When a neutral missing O atom in monoclinic HO2Y (2e site (0.75, 0.25, 0.94), under O-rich conditions) is calculated with r2SCAN meta-GGA, the E_f is 4.14 eV.